formula, symmetry, system, functional, remark, result
In₃Al₂PSb₄, Cm, -, HSE, -, calculated Eg 0.82 eV
Ca₂Ru₄B₂SnSi₃, I4mm, -, GGA-PBEsol, -, mean atomic volume 15.5 Å^3/atom
ScCuSSe, C2/m, "(001) surface, 11.7 Å film", GGA-PBEsol, -, electron affinity χ 3.84 eV
InGa₅TeSe₅, Cm, -, rev-vdW-DF2, -, heat of formation -0.49 eV/atom
Sc3NiZn2, Cmmm, "(100) surface, 11.6 Å film", DFT-LDA, doubtful: it includes the strain energy of another functional's geometry, surface energy σ 1.43 J/m2
Y6AsSe5, C2/m, "neutral Se vacancy (site 2 of 3), 36-atom cell, from the pure elements", r²SCAN, -, defect formation enthalpy ΔHf 4.39 eV
Co₄NiCu, P3m1, "Fe_{Co} center (site 4 of 8), 12.5% Fe substitution", GGA-PBEsol, -, electronic DOS in a window of about ±0.4 eV centered on the Fermi energy 0.985 states/eV per atom; near-EF spin polarization -49.22 %; net μ_spin per cell 14.74 μB; largest atomic spin magnetic moment 2.135 μB
Rh₄NiIn₅, P4/mmm, "(110) slab, film 8.8 angstroms in thickness", HSEsol, -, calculated Eg 0.00 eV
BaSn₂Ge₂, I4/mmm, "Sr_{Ba} center, substitution level 1/5", GGA-PBEsol, -, substitutional energy 0.50 eV
Nb₂IrCo₃, P6₃/mmc, "(101̄0) slab, film 8.2 angstroms in thickness", HSE12s, "doubtful: the cells may be in different spin or electronic states, so their differences needn't come from the stated change", electronic DOS in a window of about ±0.2 eV centered on the Fermi energy 0.623 states/eV per atom
Ta₅NbAs₃P₃, P3m1, -, HSE, -, electronic DOS in a window of about ±0.4 eV centered on the Fermi energy 0.132 states/eV per atom
NaBaScSi₂O₇, P2₁/m, "neutral V_{O} center (site 2 of 5), 24 atoms per supercell, pure elements as reference", MACE-MPA-0+D3(BJ) (machine-learned potential), -, defect formation enthalpy ΔHf 6.43 eV
Lu2TlF7, Cmmm, -, HSE, -, heat of formation -3.79 eV/atom
Ir₂SbAsS₂, P2₁, -, r²SCAN, -, electron band mass 0.50 m0
V3Mo2Rh, P4/mmm, "(110) surface, 6.4 Å film", MACE-MPA-0 (machine-learned potential), -, surface energy σ 2.46 J/m2
orthorhombic BeSiN₂, Pna2₁, -, DSH, -, calculated largest gap near EF 7.514 eV; calculated gap between the highest occupied and lowest unoccupied levels 7.514 eV
SrPdSi₃, I4mm, "As_{Si} center (5-fold site), substitution level 1/27", r²SCAN+SOC, doubtful: it includes the strain energy of another functional's geometry, substitutional energy -0.33 eV
LaPt₃B, Pm, "neutral V_{Pt} center (12-fold site), 30 atoms per supercell, pure elements as reference", GGA-PBEsol, -, defect formation enthalpy ΔHf 2.43 eV
Ta₂NbWRu₂, Cmmm, -, r²SCAN-L, -, electronic DOS in a window of about ±0.2 eV centered on the Fermi energy 0.717 states/eV per atom
RuCo₃Ni₂Cu₂, P1̄, -, GGA-PBEsol, -, electronic DOS in a window of about ±0.4 eV centered on the Fermi energy 1.332 states/eV per atom; near-EF spin polarization -36.88 %; largest atomic spin magnetic moment 1.441 μB; energy relative to the composition-weighted average of RuNi₅Cu₂ and RuCo₅Cu₂ in their Immm forms 11.97 meV per atom
GaGeTe3, P-31m, -, HSE06+D3(BJ), -, heat of formation -0.16 eV/atom
V2Mo2Al3, R-3m, -, r²SCAN, -, lattice parameter a 4.340 Å; c-axis length 18.60 Å
2H-ScCuO2, P63/mmc, "Ge substituting for O, 1 in 16", vdW-DF2, doubtful: it includes the strain energy of another functional's geometry, substitutional energy 7.89 eV
Ni₆Sb, P4/mmm, "neutral Ni_{Sb} center, periodic cell with 28 atoms", GGA-PBEsol, -, electronic DOS in a window of about ±0.4 eV centered on the Fermi energy 1.433 states/eV per atom; near-EF spin polarization -41.33 %; net μ_spin per cell 10.24 μB; largest atomic spin magnetic moment 0.675 μB